Simulation summary

## an O vacancy with added N near the interface of amorphous SiO2 on amorphous InGaZnO4, 1.6 Å into the amorphous SiO2 from interface 1
HSE06 results
remark: one site in one model; not checked against measurements
binding energy (positive if bound) relative to a free N atom (charge 0 before and after): 5.51 eV
binding energy (positive if bound) relative to a free N atom (Fermi level at the VBM of amorphous InGaZnO4): 0.14 eV
binding energy (positive if bound) relative to a free N atom (Fermi level at mid-gap of amorphous InGaZnO4): 1.80 eV
binding energy (positive if bound) relative to a free N atom (Fermi level at the CBM of amorphous InGaZnO4): 5.14 eV

## defect complex of an oxygen vacancy and an added nitrogen atom near the a-Al2O3/a-InGaZn4O7 heterointerface, distance from interface 1 into the amorphous InGaZn4O7: 2.2 Å
HSE06 results
remark: one site in one model; a lower structure may be missing; the passivant doesn't stay bonded at the defect; includes a wider rearrangement of the stack; not checked against measurements
binding energy (positive if bound) relative to a free N atom (Fermi level at the VBM of amorphous InGaZn4O7): 4.96 eV

## defect complex of an oxygen vacancy and an added nitrogen atom near the a-Al2O3/a-InGaZnO4 heterointerface, distance from interface 1 into the amorphous InGaZnO4: 2.4 Å
HSE06 results
remark: one site in one model; a nearby site is lower; a lower state of another sort isn't counted; a lower structure may be missing; not checked against measurements
binding energy (positive if bound) relative to a free N atom (Fermi level at the CBM of amorphous InGaZnO4): 4.97 eV

## defect complex of an oxygen vacancy and an added nitrogen atom near the a-HfO2/a-InGa3Zn2O8 heterointerface, distance from interface 1 into the amorphous HfO2: 2.0 Å
r2SCAN results
remark: one site in one model; includes a wider rearrangement of the stack; a lower structure may be missing; not checked against measurements
binding energy (positive if bound) relative to a free N atom (charge +2 before and after): 1.35 eV
binding energy (positive if bound) relative to a free N atom (Fermi level at the VBM of amorphous InGa3Zn2O8): 5.85 eV
binding energy (positive if bound) relative to a free N atom (Fermi level at mid-gap of amorphous InGa3Zn2O8): 4.14 eV
binding energy (positive if bound) relative to a free N atom (Fermi level at the CBM of amorphous InGa3Zn2O8): 2.43 eV

## defect complex of an oxygen vacancy and an added nitrogen atom near the a-Al2O3/a-InGa3Zn2O8 heterointerface, distance from interface 2 into the amorphous Al2O3: 0.4 Å
HSE06 results
remark: one site in one model; includes a wider rearrangement of the stack; a lower structure may be missing; not checked against measurements
binding energy (positive if bound) relative to a free N atom (charge +2 before and after): 3.42 eV
binding energy (positive if bound) relative to a free N atom (Fermi level at the CBM of amorphous InGa3Zn2O8): 4.61 eV